Relaxed structures from a DFT study of these cases:
- an N vacancy with added Cl near the interface of Al2SiO5 on GaN(0001)
- an N vacancy near the interface of Al2SiO5 on GaN(0001)

They can include metastable forms and reference structures, such as a clean host or a free molecule. Learned potentials proposed many of the starting structures, and made any amorphous part.

A periodic cell (Al30ClGa75H4N74O76Si15), relaxed in r2SCAN:
275
Lattice="11.4785 0 0 -0.4415 11.47 0 0.5053 -0.5656 23.5528" pbc="T T T"
N 3.593 0.923 0.01
N 0.475 1.665 0.045
N 10.283 7.846 0.039
N 7.243 8.605 0.026
N 1 10.136 0.017
N 2.696 3.964 0.068
N 8.076 5.554 0.056
N 9.386 10.871 0.055
Ga 8.467 0.722 0.493
Ga 5.388 1.494 0.484
Ga 7.575 3.737 0.54
Ga 3.639 7.532 0.528
Ga 10.692 3.007 0.635
Ga 4.508 4.52 0.563
Ga 1.414 5.295 0.611
Ga 9.879 6.003 0.589
Ga 6.701 6.827 0.612
Ga 0.585 8.33 0.634
Ga 5.853 9.83 0.55
Ga 2.821 10.556 0.577
Ga 2.25 2.191 0.674
Ga 8.941 9.082 0.707
Ga -0.329 11.377 0.696
N 8.477 0.685 2.466
N 5.4 1.444 2.464
N 7.6 3.742 2.498
N 4.511 4.501 2.529
N 9.827 6.037 2.546
N 3.616 7.555 2.515
N 5.851 9.876 2.509
N 2.76 10.615 2.541
N 2.294 2.191 2.601
N 10.689 2.981 2.575
N 1.424 5.296 2.559
N 6.724 6.809 2.565
N 0.562 8.328 2.565
N 8.949 9.098 2.621
N -0.346 11.375 2.61
Ga 6.723 0.18 3.144
Ga 5.836 3.234 3.135
Ga 3.647 0.922 3.178
Ga 0.521 1.697 3.221
Ga 8.91 2.466 3.158
Ga 2.751 4.004 3.165
Ga 11.141 4.767 3.197
Ga 8.049 5.527 3.165
Ga 4.949 6.288 3.158
Ga 1.883 7.061 3.215
Ga 10.274 7.812 3.213
Ga 7.159 8.591 3.192
Ga 4.086 9.332 3.15
Ga 0.999 10.109 3.208
Ga 9.354 10.893 3.211
N 6.734 0.167 5.109
N 8.92 2.46 5.117
N 5.838 3.239 5.095
N 2.742 4.003 5.125
N 11.141 4.757 5.145
N 8.049 5.525 5.124
N 4.949 6.286 5.12
N 7.157 8.591 5.146
N 4.082 9.333 5.116
N 3.632 0.928 5.165
N 0.522 1.691 5.168
N 1.868 7.063 5.164
N 10.264 7.824 5.161
N 0.978 10.112 5.157
N 9.371 10.884 5.158
Ga 5.433 1.461 5.707
Ga 2.279 2.236 5.738
Ga 7.601 3.74 5.747
Ga 4.51 4.507 5.749
Ga 11.575 -0.094 5.818
Ga 8.494 0.683 5.778
Ga 10.678 2.977 5.772
Ga 1.424 5.277 5.777
Ga 9.816 6.034 5.76
Ga 6.711 6.798 5.752
Ga 3.644 7.558 5.783
Ga 0.547 8.335 5.81
Ga 8.924 9.097 5.782
Ga 5.829 9.858 5.776
Ga 2.748 10.573 5.752
N 8.503 0.679 7.737
N 5.417 1.467 7.686
N 2.275 2.228 7.745
N 10.687 2.974 7.732
N 7.594 3.734 7.71
N 4.497 4.5 7.714
N 1.424 5.275 7.734
N 9.825 6.034 7.709
N 6.701 6.798 7.71
N 3.641 7.558 7.74
N 8.921 9.095 7.743
N 5.811 9.862 7.746
N 11.573 -0.099 7.798
N 0.556 8.355 7.772
N 2.743 10.584 7.75
Ga 3.632 0.931 7.979
Ga 6.73 0.179 8.321
Ga 5.824 3.254 8.342
Ga 11.141 4.755 8.347
Ga 8.047 5.535 8.289
Ga 10.258 7.82 8.341
Ga 0.503 1.693 8.39
Ga 8.925 2.469 8.358
Ga 2.746 4.018 8.372
Ga 4.947 6.271 8.376
Ga 1.879 7.059 8.368
Ga 7.15 8.578 8.356
Ga 4.065 9.314 8.439
Ga 9.357 10.859 8.427
Ga 0.987 10.127 8.473
N 8.064 5.553 10.225
N 6.752 0.19 10.256
N 8.909 2.481 10.335
N 5.82 3.271 10.313
N 11.149 4.746 10.317
N 4.959 6.209 10.344
N 1.883 7.071 10.315
N 10.262 7.793 10.289
N 7.135 8.565 10.307
N 0.441 1.694 10.382
N 2.734 4.071 10.371
N 4.08 9.222 10.425
N 9.334 10.837 10.427
Cl 3.6 0.833 10.478
N 0.965 10.13 10.526
Ga 7.61 3.824 10.854
Ga 9.808 6.031 10.85
Ga 6.717 6.778 10.885
Ga 0.503 8.278 10.924
Ga 5.843 9.861 10.928
Ga 8.491 0.688 10.978
Ga 1.992 2.506 11.043
Ga 10.62 3.017 11
Ga 1.386 5.36 10.964
Ga 8.895 9.008 11.018
Ga 11.492 -0.083 11.116
Ga 5.734 1.535 11.051
Ga 4.507 4.494 11.076
Ga 3.661 7.407 11.097
Ga 2.677 10.038 11.43
H 8.976 8.624 12.498
O 6.036 10.451 12.604
O 7.588 3.86 12.711
O 9.788 5.705 12.711
O 6.828 6.41 12.678
O 1.002 8.264 12.729
O 2.203 2.133 12.821
O 8.378 1.113 12.856
O 5.516 1.833 12.862
O 11.087 3.167 12.919
O 1.161 5.479 12.879
O 3.577 7.001 12.892
O 11.085 0.373 12.974
O 4.163 4.123 12.95
O 3.415 10.175 13.069
Al 7.185 2.307 13.464
Al 11.117 4.851 13.513
Al 8.191 5.465 13.52
Al 0.575 1.785 13.595
Al 3.884 2.238 13.64
Al 2.176 6.619 13.827
Al 9.498 0.188 13.929
O 8.124 10.106 14.031
Si 6.432 10.109 14.098
Si 0.552 8.822 14.183
Al 6.325 7.053 14.273
Si 4.283 4.746 14.481
O 10.489 8.85 14.461
O 1.319 10.212 14.488
Si 2.885 10.728 14.477
O 3.486 0.833 14.58
O 8.098 7.05 14.631
O 5.902 8.666 14.566
O 8.782 4.496 14.875
O 5.563 5.595 14.857
Al 8.826 8.64 14.852
O 7.144 2.421 15.126
O 2.957 5.5 15.131
O 1.165 7.538 15.066
O 6.45 -0.276 15.185
O 4.085 3.233 15.175
O 0.807 1.766 15.257
O 11.207 5.259 15.289
O 9.732 0.778 15.5
O 3.548 10.276 15.944
Si 9.771 4.769 16.049
Al 0.103 6.77 16.441
O 8.631 9.259 16.419
Al 1.071 0.845 16.628
Si 6.676 2.456 16.611
Al 5.621 -0.347 16.699
Al 3.626 2.45 16.825
O 5.3 1.55 16.861
O 10.116 3.383 16.872
O 0.778 10.607 16.925
O 1.799 3.538 17.028
Al 2.795 5.083 17.013
O 9.696 6.133 16.964
Al 9.49 1.389 17.052
O 6.629 3.918 17.236
O 2.704 1.009 17.334
O 1.469 6.217 17.432
O 11.166 8.179 17.381
O 7.761 1.599 17.542
Al 2.663 10.672 17.482
Al 0.245 3.26 17.73
O 3.891 6.634 17.698
O 6.711 6.807 17.716
O 4.034 3.932 17.783
Si 8.146 9.719 17.834
O 6.53 10.147 17.764
O 11.318 1.408 17.918
Si 0.386 9.438 17.997
O 9.364 -0.262 18.24
Al 8.427 6.748 18.234
O 2.02 9.083 18.245
O 4.223 10.862 18.278
Si 5.329 6.925 18.521
Al 2.42 7.355 18.471
Al 5.595 4.112 18.619
O 8.441 8.459 18.82
O 11.314 4.127 19.179
Al 5.458 10.085 19.243
O 11.209 10.188 19.228
Al 10.738 0.157 19.276
O 8.809 5.308 19.263
O 4.966 8.331 19.264
Al 7.547 1.729 19.4
O 9.173 2.543 19.401
O 5.403 5.617 19.55
O 6.204 2.818 19.633
Si 9.746 4.09 19.659
O 7.101 0.079 19.97
O 2.063 6.963 20.06
O 10.676 0.906 20.915
O 5.364 10.026 21.093
O 1.74 -0.373 21.273
O 7.679 1.987 21.328
O 1.418 2.564 21.277
O 10.101 3.805 21.283
O 2.332 4.724 21.287
O 9.39 7.307 21.269
O 6.36 7.505 21.329
O 2.94 9.06 21.337
O 8.056 9.858 21.33
O 4.611 2.612 21.399
O 0.259 6.01 21.443
O 0.245 8.638 21.429
Si 6.242 2.936 21.513
Al 0.456 4.23 21.54
O 6.699 4.48 21.482
Al 5.68 5.883 21.507
Si 2.436 6.348 21.494
O 4.062 6.685 21.487
Al 4.612 8.443 21.531
Si 6.77 10.802 21.485
Al 9.441 2.138 21.563
Al 0.838 0.991 21.749
Al 7.938 8.141 21.685
Al 3.05 3.201 21.776
Si 10.873 7.311 21.836
Si 1.525 9.591 21.796
H 4.049 0.359 22.542
H 8.54 5 22.588
H 9.891 10.229 22.589
N 7.189 -0.338 23.246
N 2.316 6.521 23.348
N 9.469 1.932 23.435
N 6.317 2.692 23.4
N 11.694 4.166 23.485
N 5.479 5.719 23.511
N 4.632 8.735 23.484

A periodic cell (Al30ClGa75H4N74O76Si15, charge +1, net moment 1 μB), relaxed in r2SCAN:
275
Lattice="11.4785 0 0 -0.4415 11.47 0 0.5053 -0.5656 23.5528" pbc="T T T"
N 3.581 0.918 0.018
N 10.273 7.842 0.05
N 7.23 8.592 0.041
N 0.991 10.133 0.022
N 0.461 1.661 0.054
N 2.682 3.96 0.067
N 8.057 5.548 0.074
N 9.374 10.863 0.067
Ga 8.456 0.717 0.497
Ga 5.377 1.484 0.487
Ga 7.559 3.729 0.542
Ga 3.623 7.524 0.522
Ga 10.676 3.008 0.628
Ga 4.49 4.514 0.566
Ga 1.399 5.292 0.604
Ga 9.865 5.995 0.588
Ga 6.681 6.818 0.621
Ga 0.578 8.324 0.636
Ga 5.842 9.822 0.553
Ga 2.809 10.55 0.578
Ga 2.237 2.189 0.674
Ga 8.929 9.074 0.715
Ga -0.341 11.372 0.698
N 8.46 0.679 2.474
N 5.384 1.436 2.472
N 7.583 3.734 2.505
N 4.494 4.495 2.535
N 3.6 7.549 2.517
N 5.834 9.869 2.515
N 2.744 10.61 2.546
N 2.279 2.186 2.605
N 10.671 2.977 2.575
N 1.408 5.291 2.56
N 9.81 6.032 2.55
N 6.704 6.802 2.576
N 0.546 8.324 2.57
N 8.931 9.091 2.631
N -0.362 11.37 2.615
Ga 6.706 0.172 3.147
Ga 5.818 3.227 3.134
Ga 4.069 9.324 3.148
Ga 3.63 0.917 3.177
Ga 0.504 1.693 3.216
Ga 8.894 2.461 3.156
Ga 2.732 4 3.162
Ga 11.126 4.762 3.193
Ga 8.031 5.519 3.163
Ga 4.928 6.282 3.159
Ga 1.867 7.055 3.213
Ga 10.258 7.806 3.211
Ga 7.141 8.585 3.193
Ga 0.982 10.105 3.206
Ga 9.337 10.888 3.21
N 6.712 0.16 5.116
N 8.9 2.454 5.119
N 5.818 3.233 5.098
N 2.723 3.997 5.127
N 11.123 4.751 5.144
N 8.028 5.517 5.126
N 4.926 6.279 5.125
N 4.06 9.327 5.117
N 3.612 0.923 5.168
N 0.503 1.687 5.168
N 1.849 7.058 5.168
N 10.243 7.819 5.164
N 7.133 8.587 5.151
N 0.957 10.108 5.159
N 9.349 10.88 5.159
Ga 5.411 1.456 5.707
Ga 2.26 2.23 5.734
Ga 7.581 3.733 5.744
Ga 4.49 4.5 5.747
Ga 6.69 6.791 5.747
Ga 2.73 10.568 5.746
Ga 11.552 -0.097 5.808
Ga 8.471 0.678 5.777
Ga 10.658 2.972 5.766
Ga 1.405 5.269 5.771
Ga 9.795 6.027 5.752
Ga 3.624 7.554 5.783
Ga 0.526 8.33 5.803
Ga 8.9 9.092 5.775
Ga 5.803 9.851 5.779
N 8.476 0.673 7.737
N 5.394 1.462 7.687
N 2.256 2.222 7.744
N 10.665 2.967 7.727
N 7.573 3.724 7.709
N 4.477 4.492 7.717
N 1.405 5.265 7.73
N 9.803 6.025 7.702
N 6.678 6.789 7.706
N 3.62 7.554 7.745
N 8.891 9.09 7.738
N 2.723 10.582 7.74
N 11.546 -0.098 7.787
N 0.533 8.353 7.768
N 5.775 9.856 7.753
Ga 3.612 0.926 7.987
Ga 6.703 0.171 8.322
Ga 5.805 3.245 8.344
Ga 11.119 4.748 8.337
Ga 8.024 5.526 8.283
Ga 10.228 7.814 8.321
Ga 0.483 1.691 8.38
Ga 8.905 2.462 8.355
Ga 2.726 4.012 8.37
Ga 4.927 6.263 8.373
Ga 1.855 7.051 8.354
Ga 7.117 8.571 8.351
Ga 0.967 10.136 8.446
Ga 9.331 10.853 8.415
Ga 4.027 9.31 8.456
N 8.041 5.542 10.217
N 6.722 0.179 10.255
N 8.894 2.472 10.332
N 5.803 3.258 10.316
N 11.129 4.738 10.304
N 4.94 6.196 10.341
N 1.848 7.065 10.3
N 10.218 7.787 10.269
N 7.085 8.56 10.296
N 0.43 1.696 10.369
N 2.714 4.062 10.374
N 9.31 10.829 10.415
Cl 3.581 0.807 10.461
N 4.009 9.216 10.452
N 0.93 10.145 10.456
Ga 9.786 6.02 10.834
Ga 7.594 3.814 10.856
Ga 6.699 6.77 10.887
Ga 0.458 8.288 10.854
Ga 5.785 9.851 10.932
Ga 8.465 0.674 10.967
Ga 1.998 2.478 11.036
Ga 10.609 3.01 10.998
Ga 1.362 5.354 10.952
Ga 8.848 9.002 11.004
Ga 11.474 -0.083 11.081
Ga 5.702 1.52 11.05
Ga 4.493 4.484 11.075
Ga 3.633 7.389 11.08
Ga 2.562 9.949 11.509
H 8.925 8.585 12.471
O 1.114 8.55 12.597
O 6.066 10.423 12.596
O 7.593 3.846 12.712
O 9.79 5.696 12.685
O 6.839 6.403 12.676
O 8.392 1.099 12.837
O 2.231 2.101 12.812
O 11.116 0.367 12.946
O 5.528 1.817 12.867
O 11.118 3.167 12.902
O 1.148 5.51 12.862
O 3.566 7.009 12.878
O 4.178 4.125 12.956
O 3.408 10.359 13.044
Al 7.204 2.286 13.465
Al 11.11 4.851 13.513
Al 8.208 5.451 13.517
Al 0.596 1.779 13.599
Al 3.902 2.228 13.64
Al 9.527 0.183 13.905
Al 2.25 6.51 13.862
O 8.172 10.095 14.002
Si 0.623 8.854 14.121
Si 6.48 10.097 14.087
Al 6.373 7.059 14.278
O 10.547 8.813 14.344
Si 4.357 4.721 14.497
Si 2.914 10.781 14.512
O 8.143 7.048 14.613
O 5.931 8.666 14.568
O 1.373 10.211 14.562
O 3.497 0.89 14.679
Al 8.896 8.632 14.814
O 8.856 4.498 14.859
O 5.615 5.598 14.86
O 1.209 7.521 14.941
O 7.235 2.422 15.126
O 3.004 5.435 15.143
O 6.514 -0.276 15.167
O 4.199 3.211 15.17
O 0.844 1.778 15.255
O 11.238 5.287 15.278
O 9.765 0.796 15.463
O 3.614 10.3 15.948
Si 9.812 4.791 16.062
Al 0.148 6.804 16.379
O 8.686 9.264 16.375
Si 6.791 2.454 16.617
Al 5.701 -0.386 16.692
Al 1.179 0.989 16.693
Al 3.834 2.384 16.79
O 5.437 1.513 16.862
O 10.128 3.434 16.931
Al 9.562 1.331 17.042
Al 2.778 5.039 17.044
O 9.727 6.162 16.964
O 0.86 10.733 16.976
O 1.706 3.588 17.105
O 6.671 3.91 17.24
O 11.23 8.275 17.217
O 2.817 1.074 17.38
O 1.494 6.265 17.389
Al 2.724 10.711 17.496
O 7.862 1.614 17.567
O 4.061 3.892 17.745
O 3.91 6.604 17.696
O 6.726 6.804 17.703
O 6.584 10.128 17.741
Si 8.202 9.705 17.798
Al 11.679 3.312 17.851
Si 0.44 9.484 17.942
O 11.333 1.44 17.958
O 9.425 -0.281 18.206
Al 8.439 6.747 18.218
O 2.064 9.1 18.207
O 4.291 10.861 18.276
Al 2.454 7.373 18.449
Si 5.345 6.909 18.511
Al 5.613 4.096 18.612
O 8.492 8.454 18.787
O 4.988 8.32 19.244
Al 5.511 10.063 19.237
O 11.232 10.151 19.207
Al 10.773 0.126 19.289
O 11.298 4.151 19.327
O 8.789 5.327 19.271
Al 7.553 1.715 19.419
O 9.157 2.567 19.505
O 5.416 5.601 19.541
O 6.198 2.79 19.626
Si 9.7 4.122 19.743
O 7.152 0.043 19.958
O 2.065 6.968 20.03
O 10.666 0.894 20.92
O 5.376 10.014 21.087
O 1.728 -0.371 21.276
O 1.4 2.559 21.279
O 2.325 4.718 21.269
O 9.387 7.282 21.282
O 6.353 7.489 21.335
O 2.932 9.063 21.338
O 7.638 1.943 21.356
O 4.594 2.594 21.401
O 10.04 3.847 21.364
O 0.229 8.648 21.44
O 8.062 9.83 21.351
Si 6.22 2.915 21.524
Al 0.438 4.232 21.503
O 6.679 4.458 21.484
Al 5.662 5.87 21.503
O 0.299 6.035 21.462
Si 2.404 6.346 21.475
O 4.043 6.68 21.48
Al 4.602 8.438 21.533
Si 6.783 10.786 21.491
Al 9.414 2.141 21.554
Al 7.932 8.114 21.702
Al 0.823 0.99 21.759
Al 3.033 3.198 21.773
Si 10.872 7.316 21.848
Si 1.517 9.594 21.798
H 4.038 0.355 22.55
H 8.524 4.991 22.607
H 9.874 10.219 22.601
N 7.182 -0.353 23.255
N 2.308 6.517 23.35
N 9.453 1.924 23.437
N 6.298 2.684 23.415
N 11.683 4.165 23.478
N 5.464 5.71 23.514
N 4.621 8.731 23.488

A periodic cell (Al30ClGa75H4N74O76Si15, charge +2), relaxed in r2SCAN:
275
Lattice="11.4785 0 0 -0.4415 11.47 0 0.5053 -0.5656 23.5528" pbc="T T T"
N 3.569 0.915 0.031
N 0.98 10.131 0.034
N 0.449 1.659 0.066
N 2.671 3.957 0.074
N 8.043 5.545 0.089
N 10.264 7.839 0.062
N 7.218 8.587 0.053
N 9.362 10.859 0.08
Ga 8.444 0.712 0.504
Ga 5.366 1.477 0.494
Ga 7.547 3.725 0.548
Ga 3.612 7.521 0.523
Ga 10.663 3.007 0.631
Ga 4.478 4.51 0.571
Ga 1.387 5.29 0.605
Ga 9.854 5.991 0.592
Ga 6.668 6.814 0.629
Ga 0.568 8.321 0.642
Ga 5.832 9.819 0.557
Ga 2.798 10.547 0.584
Ga 2.225 2.187 0.68
Ga 8.918 9.069 0.721
Ga -0.352 11.369 0.705
N 8.445 0.676 2.485
N 5.37 1.432 2.486
N 7.569 3.73 2.516
N 4.48 4.492 2.545
N 3.587 7.547 2.525
N 5.82 9.867 2.525
N 2.266 2.183 2.615
N 10.657 2.973 2.583
N 1.395 5.288 2.568
N 9.796 6.029 2.56
N 6.689 6.799 2.588
N 0.533 8.322 2.58
N 8.917 9.089 2.641
N 2.731 10.608 2.558
N -0.376 11.368 2.626
Ga 5.803 3.225 3.138
Ga 6.692 0.168 3.153
Ga 3.616 0.915 3.182
Ga 0.49 1.691 3.218
Ga 8.88 2.458 3.159
Ga 2.719 3.997 3.164
Ga 11.112 4.759 3.193
Ga 8.017 5.516 3.164
Ga 4.913 6.278 3.161
Ga 1.855 7.052 3.215
Ga 10.245 7.803 3.213
Ga 7.126 8.582 3.195
Ga 4.056 9.321 3.15
Ga 0.969 10.103 3.209
Ga 9.323 10.886 3.212
N 6.694 0.159 5.127
N 8.883 2.451 5.126
N 5.801 3.231 5.107
N 2.708 3.993 5.134
N 11.107 4.747 5.148
N 8.011 5.515 5.132
N 4.908 6.277 5.133
N 4.043 9.325 5.125
N 3.596 0.922 5.182
N 0.489 1.685 5.175
N 1.833 7.056 5.173
N 10.228 7.819 5.17
N 7.114 8.586 5.156
N 0.942 10.108 5.166
N 9.332 10.881 5.165
Ga 5.396 1.455 5.712
Ga 2.244 2.23 5.736
Ga 7.564 3.73 5.743
Ga 4.473 4.498 5.75
Ga 9.779 6.024 5.747
Ga 6.672 6.79 5.743
Ga 2.715 10.566 5.746
Ga 11.535 -0.098 5.805
Ga 8.454 0.677 5.779
Ga 10.641 2.969 5.763
Ga 1.39 5.267 5.767
Ga 3.607 7.551 5.786
Ga 0.513 8.329 5.8
Ga 8.882 9.091 5.77
Ga 5.785 9.849 5.782
N 8.457 0.671 7.742
N 5.375 1.46 7.695
N 10.647 2.962 7.726
N 7.555 3.719 7.711
N 4.458 4.487 7.723
N 1.389 5.26 7.727
N 9.786 6.022 7.698
N 6.659 6.788 7.703
N 8.87 9.092 7.733
N 2.708 10.583 7.743
N 11.528 -0.098 7.786
N 2.241 2.222 7.751
N 3.599 7.551 7.751
N 0.52 8.355 7.766
N 5.753 9.855 7.759
Ga 3.595 0.926 7.988
Ga 6.684 0.169 8.326
Ga 5.788 3.244 8.347
Ga 11.104 4.744 8.327
Ga 8.004 5.524 8.272
Ga 10.211 7.816 8.301
Ga 7.097 8.569 8.345
Ga 0.466 1.691 8.376
Ga 8.888 2.461 8.356
Ga 2.706 4.014 8.377
Ga 4.91 6.261 8.369
Ga 1.832 7.043 8.354
Ga 0.95 10.138 8.437
Ga 9.313 10.851 8.409
Ga 4.005 9.307 8.459
N 8.019 5.542 10.202
N 10.199 7.798 10.243
N 6.702 0.178 10.261
N 8.875 2.47 10.333
N 5.786 3.259 10.321
N 11.11 4.731 10.283
N 4.922 6.192 10.335
N 1.815 7.055 10.3
N 7.061 8.563 10.289
N 0.415 1.701 10.361
N 2.686 4.068 10.382
N 0.911 10.153 10.436
N 9.293 10.83 10.408
Cl 3.569 0.812 10.459
N 3.978 9.21 10.457
Ga 9.773 6.027 10.791
Ga 0.433 8.293 10.835
Ga 7.579 3.818 10.856
Ga 6.681 6.77 10.879
Ga 5.758 9.845 10.937
Ga 8.448 0.669 10.966
Ga 1.982 2.477 11.034
Ga 10.592 3.014 10.999
Ga 1.318 5.351 10.985
Ga 8.827 9.001 10.994
Ga 11.459 -0.079 11.063
Ga 5.689 1.521 11.057
Ga 4.471 4.485 11.075
Ga 3.604 7.375 11.068
Ga 2.523 9.93 11.52
H 8.932 8.569 12.452
O 9.781 5.742 12.619
O 1.127 8.613 12.56
O 6.077 10.4 12.597
O 7.594 3.847 12.715
O 6.833 6.406 12.665
O 8.395 1.084 12.834
O 2.227 2.092 12.802
O 11.126 0.356 12.927
O 5.542 1.815 12.873
O 11.103 3.157 12.88
O 4.17 4.115 12.95
O 1.067 5.487 12.882
O 3.519 6.957 12.85
O 3.397 10.389 13.023
Al 7.22 2.28 13.477
Al 8.228 5.459 13.476
Al 0.588 1.783 13.596
Al 3.903 2.227 13.632
Al 10.982 4.831 13.576
Al 9.539 0.159 13.89
Al 2.226 6.442 13.858
O 8.2 10.062 13.985
Si 0.648 8.865 14.102
Si 6.508 10.079 14.085
Al 6.383 7.043 14.28
O 10.571 8.763 14.32
Si 4.362 4.709 14.496
Si 2.918 10.792 14.505
O 8.155 6.998 14.607
O 5.956 8.653 14.576
O 1.374 10.227 14.559
O 3.504 0.898 14.678
O 9.166 4.487 14.681
Al 8.92 8.592 14.811
O 5.623 5.583 14.852
O 1.276 7.55 14.912
O 7.322 2.489 15.132
O 3.002 5.403 15.145
O 6.559 -0.277 15.156
O 0.849 1.791 15.249
O 4.235 3.198 15.158
O 11.327 5.354 15.331
O 9.783 0.768 15.447
O 3.636 10.306 15.929
Si 9.886 4.826 16.066
Al 0.246 6.854 16.346
O 8.685 9.234 16.363
Si 6.851 2.458 16.621
Al 5.735 -0.4 16.68
Al 1.212 1.044 16.709
O 5.5 1.505 16.834
Al 3.91 2.367 16.774
O 10.14 3.482 16.947
O 9.645 6.174 16.938
Al 9.579 1.231 17.047
O 0.886 10.774 16.986
Al 2.774 5.022 17.067
O 1.68 3.592 17.157
O 11.255 8.305 17.168
O 6.707 3.907 17.256
O 2.861 1.094 17.37
O 1.522 6.284 17.403
Al 2.747 10.725 17.483
O 7.904 1.602 17.574
O 4.084 3.881 17.723
O 3.918 6.59 17.703
O 6.714 6.798 17.698
O 6.597 10.109 17.735
Si 8.21 9.669 17.791
Al 11.653 3.322 17.896
Si 0.464 9.501 17.923
O 11.321 1.438 17.965
O 9.448 -0.321 18.196
Al 8.422 6.725 18.215
O 2.085 9.109 18.187
O 4.316 10.866 18.259
Si 5.344 6.903 18.519
Al 2.484 7.387 18.464
Al 5.627 4.094 18.614
O 8.495 8.43 18.788
O 4.978 8.317 19.245
Al 5.52 10.057 19.235
O 11.251 10.135 19.202
Al 10.783 0.102 19.304
O 8.775 5.328 19.291
Al 7.55 1.706 19.429
O 11.285 4.149 19.385
O 9.142 2.57 19.545
O 5.418 5.594 19.549
O 6.189 2.776 19.626
Si 9.677 4.127 19.779
O 7.167 0.026 19.951
O 2.061 6.979 20.037
O 10.655 0.882 20.927
O 5.374 10.013 21.087
O 1.715 -0.371 21.287
O 1.388 2.556 21.289
O 2.318 4.715 21.27
O 9.38 7.272 21.299
O 6.343 7.485 21.343
O 2.925 9.069 21.349
O 7.614 1.919 21.371
O 4.582 2.581 21.409
O 10.012 3.852 21.399
O 8.06 9.823 21.365
Si 6.205 2.902 21.535
Al 0.424 4.23 21.492
O 6.664 4.445 21.494
Al 5.652 5.863 21.508
O 0.305 6.039 21.476
Si 2.39 6.343 21.479
O 4.032 6.678 21.49
Al 4.593 8.437 21.539
O 0.216 8.651 21.454
Si 6.78 10.781 21.495
Al 9.396 2.136 21.56
Al 7.924 8.106 21.712
Al 0.811 0.989 21.77
Al 3.022 3.194 21.776
Si 1.507 9.594 21.806
Si 10.866 7.315 21.858
H 4.027 0.352 22.562
H 8.513 4.987 22.622
H 9.861 10.215 22.614
N 7.171 -0.36 23.265
N 9.439 1.918 23.446
N 6.286 2.678 23.429
N 2.299 6.514 23.361
N 11.672 4.163 23.485
N 5.453 5.706 23.524
N 4.611 8.729 23.498
